Calculated properties

When the (112) surface of Mg3HfRh4 in P4/mmm (sites: 1) is calculated with RPA, on RPBE's structures, the ΔE_H* (RPA) is -0.78 eV.
We ran RPBE on the (001) facet of In5Bi2Te in Cm and found that its E_surf is 0.14 J/m^2.